Computed values

| crystal | space group | method | result |
|---|---|---|---|
| Rb2BaCd2Se3S | Cm | PET-MAD-S 1.6 (machine-learned potential) | isotropic shear modulus μ (Hill approximation) 10.16 GPa; Hill Young's modulus EH 25.47 GPa; highest phonon frequency at q = 0 for the cell used in the calculation 224.2 cm^-1; ν (Hill average) 0.254; polycrystalline longitudinal sound velocity 2.653 km/s; aggregate shear-wave velocity VS 1.524 km/s |
| Ba2AuO2Br | R-3m | PBEsol | isotropic shear modulus μ (Hill approximation) 13.93 GPa; Hill Young's modulus EH 37.91 GPa; elastic modulus C11 70.50 GPa; elastic modulus C12 40.72 GPa; elastic modulus C13 30.71 GPa |
| Pt5In3 | Pbam | PET-OMat-S (machine-learned potential) | isotropic shear modulus μ (Hill approximation) 47.36 GPa; Hill Young's modulus EH 129.3 GPa; highest phonon frequency at q = 0 for the cell used in the calculation 180.3 cm^-1; ν (Hill average) 0.366; polycrystalline longitudinal sound velocity 3.764 km/s; aggregate shear-wave velocity VS 1.732 km/s |
| magnesium hafnate (MgHfO3) | R-3 | PBEsol | isotropic shear modulus μ (Hill approximation) 77.34 GPa; Hill Young's modulus EH 198.9 GPa; elastic modulus C11 295.7 GPa; elastic modulus C12 135.5 GPa; elastic modulus C13 82.02 GPa |
| NiCu3Al | R3m | EAM (force field) | isotropic shear modulus μ (Hill approximation) 29.08 GPa; Hill Young's modulus EH 78.34 GPa; elastic modulus C11 136.3 GPa; elastic modulus C12 62.75 GPa; elastic modulus C13 48.42 GPa; elastic modulus C33 178.1 GPa |
| MnAg4Pt4 | Cm | PET-OMat-S (machine-learned potential) | isotropic shear modulus μ (Hill approximation) 45.18 GPa; Hill Young's modulus EH 122.4 GPa; highest phonon frequency at q = 0 for the cell used in the calculation 182.9 cm^-1; enthalpy of mixing ΔH_mix from the I4/mmm end members MnPt8 and MnAg8 -3.909 meV per atom; ν (Hill average) 0.355; polycrystalline longitudinal sound velocity 3.739 km/s |
| K2FeRuS6 | R3m | PET-OMat-S (machine-learned potential) | isotropic shear modulus μ (Hill approximation) 10.52 GPa; Hill Young's modulus EH 28.26 GPa; highest phonon frequency at q = 0 for the cell used in the calculation 387.2 cm^-1; enthalpy of mixing ΔH_mix from the R-3m end members KRuS3 and KFeS3 0.818 meV per atom; ν (Hill average) 0.344; polycrystalline longitudinal sound velocity 3.826 km/s |
| Hg6TeSSe4 | Cm | SOGGA | isotropic shear modulus μ (Hill approximation) 13.65 GPa; Hill Young's modulus EH 37.66 GPa; highest phonon frequency at q = 0 for the cell used in the calculation 249.9 cm^-1; ν (Hill average) 0.379; polycrystalline longitudinal sound velocity 2.954 km/s; aggregate shear-wave velocity VS 1.303 km/s |